With the study of a defect (r²SCAN, against HSE06's band edges, with one trapped carrier's self-interaction removed), we obtain for As-site Ge (Ge_As) in AlCsAs2Se5 [P1, No. 1] a dopant formation energy at mid-gap of 0.83 eV.
With the study of a defect (r²SCAN, against HSE06's band edges), we obtain for La-site Ca (Ca_La) in IrLaS3 [Pnma, No. 62] a dopant formation energy at mid-gap of 0.21 eV.
With the study of a defect (r²SCAN+rVV10, against HSE06's band edges, with one trapped carrier's self-interaction removed), we obtain for Al-site Be (Be_Al) in AlCsTe2 [C2/c, No. 15] a dopant formation energy at mid-gap of 0.00 eV.
With the study of a defect (r²SCAN, against HSE06's band edges, with one trapped carrier's self-interaction removed), we obtain for Cd-site Na (Na_Cd) in tricadmium silicate [P4/nmm, No. 129] a dopant formation energy at mid-gap of 0.94 eV.
With the study of a defect (r²SCAN, against HSE06's band edges), we obtain for Be on B's site in SrB5C2N2H3 [Cm] a dopant formation energy at mid-gap of 0.99 eV.
Calculations on Al-site Be (Be_Al) in Al2Ag2Te3S [C2, No. 5] with the study of a defect (r²SCAN+rVV10, against HSE06's band edges) yield a dopant formation energy at mid-gap of 0.45 eV.
Calculations on Ge on As's site in BiAs3O6 [P21] with the study of a defect (r²SCAN+rVV10, against HSE06's band edges) yield a dopant formation energy at mid-gap of 1.34 eV.
Calculations on Zn on Ga's site in KNaGa2O4 [C2] with the study of a defect (r²SCAN, against HSE06's band edges, with one trapped carrier's self-interaction removed) yield a dopant formation energy at mid-gap of 0.39 eV.
Calculations on Sr-site Na (Na_Sr) in Bi3Sr8SbO18 [P-1, No. 2] with the study of a defect (r²SCAN, against HSE06's band edges) yield a dopant formation energy at mid-gap of 1.67 eV.
With the study of a defect (r²SCAN, against HSE06's band edges, with one trapped carrier's self-interaction removed), we obtain for Ge-site Ga (Ga_Ge) in NaSr2Y2Ge2O12As [I41/acd, No. 142] a dopant formation energy at mid-gap of 0.88 eV.
With the study of a defect (r²SCAN, against HSE06's band edges), we obtain for Ca-site Na (Na_Ca) in Ca4Ba3H12BrCl [P-6, No. 174] a dopant formation energy at mid-gap of 0.57 eV.
With the study of a defect (r²SCAN+rVV10, against HSE06's band edges, with one trapped carrier's self-interaction removed), we obtain for Li on Zn's site in Zn2AsBr [Pna21] a dopant formation energy at mid-gap of 1.28 eV.
With the study of a defect (r²SCAN, against HSE06's band edges, with one trapped carrier's self-interaction removed), we obtain for Li on Zn's site in MgZn4TeO8 [P43212] a dopant formation energy at mid-gap of 0.85 eV.
With the study of a defect (r²SCAN, against HSE06's band edges), we obtain for Sr-site Na (Na_Sr) in SnBi2Sr5O12 [P21/c, No. 14] a dopant formation energy at mid-gap of 1.51 eV.